Simulation summary

Within r2SCAN+rVV10, Al2 Mg2 Sb1 Se5 in R-3m is found to have a V/N of 24.6 Å³ per atom.